DFT results

We ran HSE06 ΔSCF on r²SCAN+rVV10 geometries on an O atom (in C3H8ClOSi; bonded to H and Si; accepting an H bond from O, donating an H bond to O) of the adsorbed product of the step O-Si(nPr)Cl2* + H2O → O-Si(nPr)Cl(OH)* + HCl (earlier: Si(nPr)Cl3 binds at O-H and loses Cl as HCl) on low-cristobalite SiO2 (101) facet terminated by single silanols at 4.9/nm² (coverage 0.61 per nm²) (remark: its lab check passed, but had no case like this; the product may have lower forms) and found that its O 1s core-level binding energy (CLBE, from the surface's pre-adsorption vacuum level, aligned to one measured peak) is 538.25 eV and its O 1s binding energy shift relative to the substrate peak is 0.29 eV.